Compound	System	Method	Remark	Result
HF2⁻-mediated Mo–O bond scission in the MoO3 model cluster MoO2(OH)-OMoO2OH in water	plus 2 explicit H2O, etchant conc. 1 M, route beginning with attachment of the incoming group to the metal	ωB97M-V/SMD//B3LYP-D4	this method missed its lab check; includes the metal's uptake of water; the metal may hold too few waters; forms with a further bridge, which can be much lower, were left out	electronic energy of the reactant complex relative to the separated reactants -92.1 kJ/mol; electronic energy of the first transition state relative to the separated reactants (Mo-F forms) -83.4 kJ/mol; electronic energy of the first intermediate relative to the separated reactants (with the bond whole and a new group other than water on the metal) -116.1 kJ/mol; electronic energy of the second transition state relative to the separated reactants (Mo-F forms and H transfer) -88.0 kJ/mol; electronic energy of the second intermediate relative to the separated reactants (with the bond whole and a new group other than water on the metal) -123.5 kJ/mol; electronic energy of the third transition state relative to the separated reactants (H transfer) -95.8 kJ/mol
the aqueous cleavage of the B-O bond of BF2-OSi(OH)3 (a cluster model of borosilicate glass) by F⁻ with NH4⁺	3 further explicit waters, etchant at 1 mol/L, its parts already together, associative path	ωB97M-V/SMD//B3LYP-D4	this method missed its lab check	electronic energy of the reactant complex relative to the separated reactants -60.2 kJ/mol; electronic energy of the intermediate relative to the separated reactants (adduct) -123.9 kJ/mol; electronic energy of the second transition state relative to the separated reactants (B-F forms, B-O breaks and H transfer) -40.7 kJ/mol; electronic energy of the product complex relative to the separated reactants -140.6 kJ/mol
aqueous Ge(OGeH3)2(OH)-OGeH3 + F⁻ reaction (Ge–O cleavage, GeO2 cluster model)	extra explicit waters: 3, etchant: 1 M, mechanism: associative	ωB97M-V/SMD//B3LYP-D4	this method missed its lab check	electronic energy of the reactant complex relative to the separated reactants -57.2 kJ/mol; electronic energy of the first transition state relative to the separated reactants (Ge-F forms) -44.4 kJ/mol; electronic energy of the first intermediate relative to the separated reactants (adduct) -66.3 kJ/mol; electronic energy of the second transition state relative to the separated reactants (2 H transfers) 6.0 kJ/mol; electronic energy of the second intermediate relative to the separated reactants (adduct) -5.4 kJ/mol; electronic energy of the third intermediate relative to the separated reactants (adduct) -7.1 kJ/mol
Si-O bond breaking in the Al silicate model anion SiF3-OAl(OH)3⁻ by HF in aqueous solution	extra explicit waters: 3, etchant: 1 M, mechanism: associative	ωB97M-V/SMD//B3LYP-D4	this method missed its lab check; includes the metal's uptake of water; the metal may hold too few waters; forms with a further bridge, which can be much lower, were left out	electronic energy of the reactant complex relative to the separated reactants -54.9 kJ/mol; electronic energy of the first transition state relative to the separated reactants (Si-F forms) -51.3 kJ/mol; electronic energy of the first intermediate relative to the separated reactants (adduct) -88.3 kJ/mol; electronic energy of the second transition state relative to the separated reactants (2 H transfers) -57.9 kJ/mol; electronic energy of the second intermediate relative to the separated reactants (adduct) -73.9 kJ/mol; electronic energy of the third transition state relative to the separated reactants (Si-O forms) -59.8 kJ/mol
HF2⁻-mediated Sn–O bond scission in the SnO2 model cluster Sn(OH)F2-OSn(OH)3 in water	plus 3 explicit H2O, etchant conc. 1 M, route beginning with attachment of the incoming group to the metal	ωB97M-V/SMD//B3LYP-D4	this method missed its lab check; includes the metal's uptake of water; the metal may hold too few waters; forms with a further bridge, which can be much lower, were left out	electronic energy of the reactant complex relative to the separated reactants -214.2 kJ/mol; electronic energy of the first transition state relative to the separated reactants (Sn-F forms and H transfer) -174.9 kJ/mol; electronic energy of the first intermediate relative to the separated reactants (with the bond whole and a new group other than water on the metal) -253.1 kJ/mol; electronic energy of the second transition state relative to the separated reactants (Sn-F forms, Sn-O breaks and H transfer) -200.0 kJ/mol; electronic energy of the second intermediate relative to the separated reactants (with the bond whole and a new group other than water on the metal) -285.2 kJ/mol; electronic energy of the third transition state relative to the separated reactants (Sn-O forms and Sn-O breaks) -207.8 kJ/mol
reaction Si(CH3)2(NH2)-NHSiH3 + HF + HCl (aq, Si-N cleavage, SiCN cluster model)	associative reaction path, 1 M etchant as a preformed complex, 3 added explicit waters	ωB97M-V/SMD//B3LYP-D4	this method missed its lab check	electronic energy of the reactant complex relative to the separated reactants -118.2 kJ/mol; electronic energy of the first transition state relative to the separated reactants (Si-F forms and 3 H transfers) -91.8 kJ/mol; electronic energy of the first intermediate relative to the separated reactants (adduct) -123.6 kJ/mol; electronic energy of the second transition state relative to the separated reactants (H transfer) -119.4 kJ/mol; electronic energy of the second intermediate relative to the separated reactants (adduct) -157.8 kJ/mol; electronic energy of the product complex relative to the separated reactants -184.9 kJ/mol
hydrolytic cleavage of the gallium–nitrogen bond of the GaN model compound Ga(OH)F(H2O)-NHGa(OH)2(H2O) by H3O⁺ in aqueous acid	with 3 extra water molecules treated explicitly, 1 mol L⁻¹ etchant, via hydrolysis	ωB97M-V/SMD//B3LYP-D4	this method missed its lab check; includes the metal's uptake of water; the metal may hold too few waters; forms with a further bridge, which can be much lower, were left out	electronic energy of the reactant complex relative to the separated reactants -117.3 kJ/mol; electronic energy of the transition state relative to the separated reactants (Ga-N breaks and H transfer) -26.3 kJ/mol; electronic energy of the product complex relative to the separated reactants -126.2 kJ/mol
the aqueous cleavage of the Hf-O bond of Hf(OSiH3)2(OH)-OSiH3 (a cluster model of a silicate of Hf) by F⁻	3 further explicit waters, etchant at 1 mol/L, a path on which the metal first binds the new group	ωB97M-V/SMD//B3LYP-D4	this method missed its lab check; includes the metal's uptake of water; the metal may hold too few waters; forms with a further bridge, which can be much lower, were left out	electronic energy of the reactant complex relative to the separated reactants -123.0 kJ/mol; electronic energy of the first transition state relative to the separated reactants (Hf-F forms) -101.5 kJ/mol; electronic energy of the first intermediate relative to the separated reactants (with the bond whole and a new group other than water on the metal) -161.4 kJ/mol; electronic energy of the second transition state relative to the separated reactants (2 H transfers) -104.6 kJ/mol; electronic energy of the second intermediate relative to the separated reactants (with the bond whole and a new group other than water on the metal) -132.3 kJ/mol; electronic energy of the third transition state relative to the separated reactants (Hf-O breaks) -100.4 kJ/mol
the aqueous cleavage of the Ge-Si bond of GeH3-SiH3 (a cluster model of SiGe) by water (helped by H3PO4)	3 further explicit waters, etchant at 1 mol/L, direct path with no adduct	ωB97M-V/SMD//B3LYP-D4	this method missed its lab check	electronic energy of the reactant complex relative to the separated reactants -22.8 kJ/mol; electronic energy of the transition state relative to the separated reactants (Ge-O forms, Ge-Si breaks and 2 H transfers) 156.3 kJ/mol; electronic energy of the product complex relative to the separated reactants -14.7 kJ/mol
the aqueous cleavage of the Si-O bond of Si(SiH3)3-OH (a cluster model of silicon) by water	3 further explicit waters, in pure water, associative path	ωB97M-V/SMD//B3LYP-D4	this method missed its lab check	electronic energy of the reactant complex relative to the separated reactants -32.1 kJ/mol; electronic energy of the first transition state relative to the separated reactants (Si-O forms and H transfer) 53.0 kJ/mol; electronic energy of the intermediate relative to the separated reactants (adduct) 43.7 kJ/mol; electronic energy of the second transition state relative to the separated reactants (Si-O breaks and 2 H transfers) 50.8 kJ/mol; electronic energy of the product complex relative to the separated reactants -32.9 kJ/mol
the aqueous cleavage of the Si-N bond of Si(NH2)F2-NHSiH3 (a cluster model of silicon nitride) by H2F3⁻	3 further explicit waters, etchant at 1 mol/L, associative path	ωB97M-V/SMD//B3LYP-D4	this method missed its lab check	electronic energy of the reactant complex relative to the separated reactants -38.4 kJ/mol; electronic energy of the first transition state relative to the separated reactants (Si-F forms and H transfer) -32.1 kJ/mol; electronic energy of the first intermediate relative to the separated reactants (adduct) -76.5 kJ/mol; electronic energy of the second transition state relative to the separated reactants (3 H transfers) -66.9 kJ/mol; electronic energy of the second intermediate relative to the separated reactants (adduct) -120.6 kJ/mol; electronic energy of the third transition state relative to the separated reactants (Si-O forms) -101.0 kJ/mol
the aqueous cleavage of the Si-O bond of SiF3-OHf(OH)3 (a cluster model of a silicate of Hf) by HF2⁻	3 further explicit waters, etchant at 1 mol/L, associative path	ωB97M-V/SMD//B3LYP-D4	this method missed its lab check; includes the metal's uptake of water; the metal may hold too few waters; forms with a further bridge, which can be much lower, were left out	electronic energy of the reactant complex relative to the separated reactants -133.6 kJ/mol; electronic energy of the first transition state relative to the separated reactants (Si-F forms) -125.4 kJ/mol; electronic energy of the first intermediate relative to the separated reactants (adduct) -165.1 kJ/mol; electronic energy of the second transition state relative to the separated reactants (Si-F forms and H transfer) -115.8 kJ/mol; electronic energy of the second intermediate relative to the separated reactants (adduct) -166.3 kJ/mol; electronic energy of the third transition state relative to the separated reactants (2 H transfers) -131.7 kJ/mol
aqueous cleavage of the Si-Sb bond of SiH2(OH)-SbH2 (a cluster model of antimony-doped silicon) by acid hydrolysis with H3O⁺	extra explicit waters: 3, etchant: 1 M, mechanism: associative	ωB97M-V/SMD//B3LYP-D4	this method missed its lab check; probably too high, as the hydronium must stay beside the bond	electronic energy of the reactant complex relative to the separated reactants -33.2 kJ/mol; electronic energy of the first transition state relative to the separated reactants (2 H transfers) 57.1 kJ/mol; electronic energy of the first intermediate relative to the separated reactants (with the bond whole) 26.5 kJ/mol; electronic energy of the second intermediate relative to the separated reactants (adduct) 29.8 kJ/mol; electronic energy of the third transition state relative to the separated reactants (Si-Sb breaks and H transfer) 35.3 kJ/mol; electronic energy of the product complex relative to the separated reactants -91.2 kJ/mol
oxidation of the Ge–Ge bond in the germanium cluster model GeH2(GeH3)–GeH3 by HO2⁻ in aqueous solution	single-step oxidation in 1 M etchant, 6 extra water molecules treated explicitly	ωB97M-V/SMD//B3LYP-D4	this method missed its lab check	electronic energy of the reactant complex relative to the separated reactants -27.4 kJ/mol; electronic energy of the product complex relative to the separated reactants -377.7 kJ/mol
HF2⁻-mediated Si–Ge bond scission in the SiGe model cluster Si(GeH3)(OH)2-GeH3 in water	extra explicit waters: 4, etchant: 1 M, mechanism: associative	ωB97M-V/SMD//B3LYP-D4	this method missed its lab check	electronic energy of the reactant complex relative to the separated reactants -45.3 kJ/mol; electronic energy of the first transition state relative to the separated reactants (Si-F forms) -24.4 kJ/mol; electronic energy of the first intermediate relative to the separated reactants (adduct) -39.0 kJ/mol; electronic energy of the second transition state relative to the separated reactants (Si-Ge breaks) -26.9 kJ/mol; electronic energy of the second intermediate relative to the separated reactants (with the bond broken and a new group on the center) -39.5 kJ/mol; electronic energy of the third transition state relative to the separated reactants (2 H transfers) -21.3 kJ/mol
the aqueous cleavage of the Ge-O bond of Ge(OH)3-OSiH3 (a cluster model of SiGe's oxide) by oxalic acid	3 further explicit waters, etchant at 1 mol/L, associative path	ωB97M-V/SMD//B3LYP-D4	this method missed its lab check	electronic energy of the reactant complex relative to the separated reactants -41.0 kJ/mol; electronic energy of the first transition state relative to the separated reactants (Ge-O forms) -30.8 kJ/mol; electronic energy of the first intermediate relative to the separated reactants (adduct) -38.0 kJ/mol; electronic energy of the second transition state relative to the separated reactants (H transfer) -27.3 kJ/mol; electronic energy of the second intermediate relative to the separated reactants (adduct) -47.9 kJ/mol; electronic energy of the third transition state relative to the separated reactants (Ge-O forms and 3 H transfers) -18.8 kJ/mol
Si-O bond cleavage in the Si(OH)3-OC(O)CH3 cluster model of deposited SiO2 by the OH⁻ anion in aqueous solution	extra explicit waters: 3, etchant: 1 M, mechanism: associative	ωB97M-V/SMD//B3LYP-D4	this method missed its lab check	electronic energy of the reactant complex relative to the separated reactants -101.3 kJ/mol; electronic energy of the first transition state relative to the separated reactants (Si-O forms and 2 H transfers) -49.7 kJ/mol; electronic energy of the intermediate relative to the separated reactants (adduct) -112.8 kJ/mol; electronic energy of the second transition state relative to the separated reactants (Si-O breaks) -108.4 kJ/mol; electronic energy of the product complex relative to the separated reactants -145.0 kJ/mol
the aqueous oxidation of the Ge-Si bond of GeH(SiH3)(OH)-SiH3 (a cluster model of SiGe) by H2O2 with NH3	3 further explicit waters, etchant at 1 mol/L, its parts already together, multistep oxidation	ωB97M-V/SMD//B3LYP-D4	this method missed its lab check	electronic energy of the reactant complex relative to the separated reactants -38.0 kJ/mol; electronic energy of the first transition state relative to the separated reactants (Si-O forms and H transfer) -11.7 kJ/mol; electronic energy of the intermediate relative to the separated reactants (with the bond whole) -29.7 kJ/mol; electronic energy of the second transition state relative to the separated reactants (Ge-O forms, Ge-Si breaks, O-O breaks and 2 H transfers) 1.2 kJ/mol; electronic energy of the product complex relative to the separated reactants -490.6 kJ/mol
Ga(OH)F(H2O)-NHGa(OH)2(H2O) + H2O2(aq) Ga-N bond-cleavage step without O-O scission, on a cluster model of GaN	plus 3 explicit H2O, etchant conc. 1 M, route beginning with attachment of the incoming group to the metal	ωB97M-V/SMD//B3LYP-D4	this method missed its lab check; includes the metal's uptake of water; the metal may hold too few waters; forms with a further bridge, which can be much lower, were left out	electronic energy of the reactant complex relative to the separated reactants -85.2 kJ/mol; electronic energy of the first transition state relative to the separated reactants (Ga-O forms and H transfer) -31.7 kJ/mol; electronic energy of the intermediate relative to the separated reactants (with the bond whole and a new group other than water on the metal) -70.1 kJ/mol; electronic energy of the second transition state relative to the separated reactants (Ga-N breaks) -17.5 kJ/mol; electronic energy of the product complex relative to the separated reactants -77.1 kJ/mol
silicon–carbon bond rupture by F⁻ together with NH4⁺ in water for the Si(OH)2F–CH3 cluster representing a low-k organosilicate	associative reaction path, 1 M etchant as a preformed complex, 3 added explicit waters	ωB97M-V/SMD//B3LYP-D4	this method missed its lab check	electronic energy of the reactant complex relative to the separated reactants -52.7 kJ/mol; electronic energy of the first transition state relative to the separated reactants (Si-F forms) -32.4 kJ/mol; electronic energy of the intermediate relative to the separated reactants (adduct) -54.4 kJ/mol; electronic energy of the second transition state relative to the separated reactants (Si-C breaks and H transfer) 111.2 kJ/mol; electronic energy of the product complex relative to the separated reactants -148.5 kJ/mol
the aqueous cleavage of the In-N bond of In(NH2)2(NH3)-NHIn(NH2)2(NH3) (a cluster model of InN) by water	3 further explicit waters, in pure water, hydrolysis	ωB97M-V/SMD//B3LYP-D4	this method missed its lab check; includes the metal's uptake of water; the metal may hold too few waters; forms with a further bridge, which can be much lower, were left out	electronic energy of the reactant complex relative to the separated reactants -257.3 kJ/mol; electronic energy of the transition state relative to the separated reactants (In-N breaks) -214.9 kJ/mol; electronic energy of the product complex relative to the separated reactants -232.0 kJ/mol
wet-etch cleavage of the Ge–O bond of Ge(GeH3)3–OGeH3 (Ge native-oxide cluster model) by HCl(aq)	associative reaction path, 1 M etchant as a preformed complex, 3 added explicit waters	ωB97M-V/SMD//B3LYP-D4	this method missed its lab check	electronic energy of the reactant complex relative to the separated reactants -51.7 kJ/mol; electronic energy of the intermediate relative to the separated reactants (adduct) -70.1 kJ/mol; electronic energy of the product complex relative to the separated reactants -73.5 kJ/mol
the aqueous oxidation of the Si-H bond of Si(OSiH3)(SiH3)2-H (a cluster model of silicon's native oxide) by H2O2 with F⁻	3 further explicit waters, etchant at 1 mol/L, its parts already together, multistep oxidation	ωB97M-V/SMD//B3LYP-D4	this method missed its lab check	electronic energy of the reactant complex relative to the separated reactants -25.1 kJ/mol; electronic energy of the first transition state relative to the separated reactants (Si-O forms and 2 H transfers) 6.9 kJ/mol; electronic energy of the intermediate relative to the separated reactants (adduct) -7.6 kJ/mol; electronic energy of the second transition state relative to the separated reactants (H-O forms, Si-H breaks, O-O breaks and H transfer) 49.8 kJ/mol; electronic energy of the product complex relative to the separated reactants -481.3 kJ/mol
the aqueous cleavage of the Ge-Si bond of GeH2(SiH3)-SiH3 (a cluster model of SiGe) by HF	6 further explicit waters, etchant at 1 mol/L, direct path with no adduct	ωB97M-V/SMD//B3LYP-D4	this method missed its lab check	electronic energy of the reactant complex relative to the separated reactants -27.3 kJ/mol; electronic energy of the transition state relative to the separated reactants (Ge-F forms, Ge-Si breaks and H transfer) 124.6 kJ/mol; electronic energy of the product complex relative to the separated reactants -28.7 kJ/mol